DFT results

DFT (r2SCAN) predicts that Ca2NiFeN2 [Pmmm] has a Fermi-level density of states of 0.045 per eV per atom.

DFT (r2SCAN) predicts that Zr4TaGa3 intermetallic [I4/mcm] has a main component V_zz of the EFG tensor at Zr of -3.36 ×10²¹ V/m², an asymmetry parameter η of the Zr EFG tensor of 0.78, a Zr NQCC (absolute value) of 14.3 MHz, a highest NQR transition frequency for Zr of 3.92 MHz, a main component V_zz of the EFG tensor at Ta of 4.86 ×10²¹ V/m² and an asymmetry parameter η of the Ta EFG tensor of 0.00.

DFT (r2SCAN) gives CoPt2 intermetallic [I4/mmm] a σ_abs/V for a small spherical nanoparticle in water at λ = 400–700 nm of 13 μm²/μm³ and a σ_abs/V for a small spherical nanoparticle in water at λ = 700–1350 nm of 2.8 μm²/μm³.

DFT (r2SCAN) gives the lanthanum cobalt silicide La3Co4Si4 [I-43m] a ⟨V_Bader⟩(La) of 21.1 Å^3, a ⟨V_Bader⟩(Co) of 14.1 Å^3 and a ⟨V_Bader⟩(Si) of 18.9 Å^3.

DFT (r2SCAN) gives the titanium nickel antimonide Ti2Ni2Sb [P4/mbm] a Ni NQCC (absolute value) of 10.5 MHz, a highest NQR transition frequency for Ni of 5.58 MHz, a main component V_zz of the EFG tensor at Sb of 1.87 ×10²¹ V/m², an asymmetry parameter η of the Sb EFG tensor of 0.00, a Sb NQCC (absolute value) of 24.6 MHz and a highest NQR transition frequency for Sb of 7.39 MHz.

hybrid DFT (HSE06) gives Tl3La3HfS8 [R-3m] a computed band gap E_g of 1.9 eV.

DFT (r2SCAN) gives Y2PdZn2 [C2/m] a main component V_zz of the EFG tensor at Pd of 9.59 ×10²¹ V/m², an asymmetry parameter η of the Pd EFG tensor of 0.08, a Pd NQCC (absolute value) of 153 MHz and a highest NQR transition frequency for Pd of 45.9 MHz.

r2SCAN+rVV10 shifted to the HSE06 gap gives the silver tantalum telluride Ag3TaTe4 [P-43m] a direct absorption coefficient at 589 nm of 0.00 per μm and an ideal solar cell efficiency η (thickness L = 0.5 μm, direct absorption) of 10.0 %.

hybrid DFT (HSE06) gives LaAlBi2 intermetallic [P6/mmm] a computed band gap E_g of 0.0 eV.

DFT (r2SCAN) gives AgZn5Al4 intermetallic [C2/m] a ⟨V_Bader⟩(Ag) of 20.4 Å^3, a ⟨V_Bader⟩(Zn) of 16.2 Å^3 and a ⟨V_Bader⟩(Al) of 13.2 Å^3.

r2SCAN+rVV10 shifted to the HSE06 gap gives Sr2SnAsP [P2_1/m] a computed offset of the absorption onset above the band gap of 0.38 eV, a direct absorption onset at α = 10 μm⁻¹ of 2.07 eV, a direct absorption coefficient at 589 nm of 11 per μm and an ideal solar cell efficiency η (thickness L = 0.5 μm, direct absorption) of 17.3 %.

r2SCAN+rVV10 predicts that the potassium technetium chloride K2TcCl6 [Fm-3m] has a K 3p orbital occupancy per atom of 6.0, a centre of gravity of the occupied K 3p states with respect to the top of the valence band of -12.11 eV, a Tc 4d orbital occupancy per atom of 5.1, a centre of gravity of the occupied Tc 4d states with respect to the top of the valence band of -2.90 eV, a Cl 3p orbital occupancy per atom of 5.5 and a centre of gravity of the occupied Cl 3p states with respect to the top of the valence band of -2.19 eV.